Calculated properties

SnZnTeSe in P3m1, No. 156 by r2SCAN+rVV10 -> mass per unit volume 5.343 g/cm3, avg. NN distance r<sub>NN</sub> 2.642 Å, lattice parameter along the a axis 4.176 Å, c 16.07 Å, average distance d<sub>avg</sub> from Te to the 3 nearest atoms 2.547 Å